Rb3Sb2Br9 (P2_1/c), V_Sb center, 4e site (0.32, 0.51, 0.15), in equilibrium with the decomposition products of the host by r²SCAN+rVV10 with HSE06 band edges (remark: further charges may be stable) → defect formation energy at mid-gap 1.49 eV
Zr6FeTe2 (P-62m), (11-20) surface, ending in 2 Zr over FeTe2 by r2SCAN → vacuum work function 3.1 eV
Y2Rh2In3 (C2/m), (001) surface plane, terminated by In over In by r2SCAN → vacuum work function 4.3 eV
CaBi2O5 (Cmcm), (023) surface, ending in O over O and O by r2SCAN → surface energy per unit area 0.5 J/m^2
Zn3Te2Se (Cc), Te_Se center, at the chemical potential limit most favorable to the defect by r²SCAN+rVV10 with HSE06 band edges → formation energy (charge 0, Fermi level at VBM) 0.03 eV
Si-I, Pt_Si–H_i by HSE06 → net magnetic moment of the defect with charge +1 0 μB, net magnetic moment of the defect with charge 0 1 μB
alpha-Ta5Si3 (I4/mcm), (110) surface plane, terminated by half a layer of Si over 2 Ta by r2SCAN → tensile surface stress τ averaged over in-plane directions 3.6 N/m
Ba2DySbO6 (Fm-3m), self-trapped electron by r2SCAN → polaron binding energy 0.63 eV, level position below the CBM 2.11 eV, energy cost of the lattice distortion 1.48 eV